Calculations on Ba2SrZr3O9 (space group P-3m1) with WC yield an average electron effective mass of 0.49 m_e. With GFN1-xTB (tight binding), we obtain for monoclinic ordered MoS0.25Se1.75 (space group #8) (+1.6% strain along the [010] axis, no transverse cell relaxation) (remark: doubtful: it relaxed to a cell whose proportions differ from the given one's by over 8%) an average electron effective mass of 0.98 m_e. With DFT (PBE), we obtain for GaAlSb2 (space group Cm) (+1.6% uniaxial strain along [001], other dimensions held) an average electron effective mass of 0.08 m_e. Calculations on monoclinic scandium aluminum oxide ScAl3O6 (space group #8) (ε_biax = +3.6% in the (100) plane) with r2SCAN meta-GGA (remark: doubtful) yield an average electron effective mass of 1.41 m_e. Calculations on monoclinic yttrium gallium aluminum nitride YGaAl4N6 (space group #8) with DFT (PBEsol) yield an average electron effective mass of 0.27 m_e. Calculations on cubic perovskite AlYO3 with DFT (PBE) yield an average electron effective mass of 0.47 m_e. With PBE+D3(BJ), we obtain for low clinoenstatite MgSiO3 an average electron effective mass of 0.43 m_e. Calculations on tetragonal TiPbO3 (space group #99) with r2SCAN meta-GGA (remark: doubtful) yield an average electron effective mass of 0.94 m_e. Calculations on tetragonal lead hafnium zirconium oxide Pb2HfZrO6 (space group #107) (ε_biax = -2% in the (110) plane) with DFT (PBEsol) yield an average electron effective mass of 0.30 m_e. Calculations on an atomically thin sheet of ordered MoS1.5Se0.5 (strained +0.5% along both in-plane axes) with GFN1-xTB (tight binding) yield an average electron effective mass of 0.54 m_e. Calculations on cubic perovskite PbRbCl3 (space group #221) (under 2 GPa pressure) with r2SCAN meta-GGA yield an average electron effective mass of 0.25 m_e. With PBE+D3(BJ), we obtain for monoclinic PtSn3S6Se2 (space group #8) (under 1 GPa pressure) an average electron effective mass of 0.51 m_e.